DFT results

the study of a defect (r2SCAN, against HSE06's band edges, with one trapped carrier's self-interaction removed) gives As replacing Se (AsSe) in ZnBe$_{3}$Se$_{4}$ (#121) a defect formation enthalpy at mid-gap E$_{F}$ under the growth conditions most favourable to the defect of 0.47 eV.